Calculated properties

With r²SCAN+D3(BJ)-ATM, we obtain for the (112̄0) V₃PO₇ surface [R3m, rhombohedral] (thickness t = 4.0 Å) a CBM depth below vacuum of 3.52 eV.